Computed values

Crystal, Symmetry, Case, Theory, Result
Zr4MgC3, R-3m, -, r2SCAN, "resistivity at 300 K of a square wire 8 nm wide in r2SCAN, with any correction for spin-orbit coupling 52.7 μΩ cm; Drude lifetime of the electrons at 300 K in r2SCAN, with any correction for spin-orbit coupling 23.5 fs; phonon-limited resistivity at 77 K by Ziman's formula in r2SCAN, with any correction for spin-orbit coupling 2.38 μΩ cm; plasma energy in r2SCAN, with any correction for spin-orbit coupling 2.66 eV; rise of the phonon-limited resistivity with temperature at 300 K in r2SCAN, with any correction for spin-orbit coupling 0.446 % per K; ratio of the highest to the lowest resistivity by direction in r2SCAN, with any correction for spin-orbit coupling 1.74"
Zr8ON4, P-4m2, spin-orbit: if heavy, r2SCAN, "resistivity at 300 K of a square wire 8 nm wide in r2SCAN, with any correction for spin-orbit coupling 71.5 μΩ cm"
rock-salt LaO, Fm-3m, -, r2SCAN, "resistivity at 300 K of a square wire 8 nm wide in r2SCAN, with any correction for spin-orbit coupling 41.0 μΩ cm; Drude lifetime of the electrons at 300 K in r2SCAN, with any correction for spin-orbit coupling 3.4 fs; phonon-limited resistivity at 77 K by Ziman's formula in r2SCAN, with any correction for spin-orbit coupling 5.30 μΩ cm; plasma energy in r2SCAN, with any correction for spin-orbit coupling 6.67 eV; rise of the phonon-limited resistivity with temperature at 300 K in r2SCAN, with any correction for spin-orbit coupling 0.365 % per K; ratio of the highest to the lowest resistivity by direction 1.00"
YPd2In, P63/mmc, -, r2SCAN, "resistivity at 300 K of a square wire 8 nm wide in r2SCAN, with any correction for spin-orbit coupling 23.9 μΩ cm; Drude lifetime of the electrons at 300 K in r2SCAN, with any correction for spin-orbit coupling 10.9 fs; phonon-limited resistivity at 77 K by Ziman's formula in r2SCAN, with any correction for spin-orbit coupling 3.19 μΩ cm; plasma energy in r2SCAN, with any correction for spin-orbit coupling 5.25 eV; rise of the phonon-limited resistivity with temperature at 300 K in r2SCAN, with any correction for spin-orbit coupling 0.347 % per K; ratio of the highest to the lowest resistivity by direction 1.80"
AlZr6O, R-3, -, r2SCAN, "resistivity at 300 K of a square wire 8 nm wide in r2SCAN, with any correction for spin-orbit coupling 87.3 μΩ cm; Drude lifetime of the electrons at 300 K 7.13 fs; phonon-limited resistivity at 77 K by Ziman's formula in r2SCAN, with any correction for spin-orbit coupling 16.91 μΩ cm; plasma energy in r2SCAN 2.55 eV; rise of the phonon-limited resistivity with temperature at 300 K in r2SCAN, with any correction for spin-orbit coupling 0.362 % per K; ratio of the highest to the lowest resistivity by direction in r2SCAN, with any correction for spin-orbit coupling 1.79"
TiMoAs2, P21/m, spin-orbit: if heavy, r2SCAN, "resistivity at 300 K of a square wire 8 nm wide in r2SCAN, with any correction for spin-orbit coupling 111.4 μΩ cm"
AgCu4Sm, F-43m, -, r2SCAN, "resistivity at 300 K of a square wire 8 nm wide in r2SCAN, with any correction for spin-orbit coupling 49.6 μΩ cm; Drude lifetime of the electrons at 300 K in r2SCAN, with any correction for spin-orbit coupling 16.4 fs; phonon-limited resistivity at 77 K by Ziman's formula in r2SCAN, with any correction for spin-orbit coupling 5.08 μΩ cm; plasma energy in r2SCAN, with any correction for spin-orbit coupling 3.20 eV; rise of the phonon-limited resistivity with temperature at 300 K 0.354 % per K; ratio of the highest to the lowest resistivity by direction in r2SCAN, with any correction for spin-orbit coupling 1.00"
CdAuRb2, R3m, -, "the Boltzmann equation for a metal (on r²SCAN's electron-phonon coupling, with PBEsol's spin-orbit correction)", "resistivity at 300 K of a square wire 8 nm wide in r2SCAN, with any correction for spin-orbit coupling 38.3 μΩ cm; Drude lifetime of the electrons at 300 K 16.1 fs; ratio of the highest to the lowest resistivity by direction in r2SCAN, with any correction for spin-orbit coupling 1.90; phonon-limited resistivity at 300 K along the best direction in r2SCAN, with any correction for spin-orbit coupling 18.02 μΩ cm"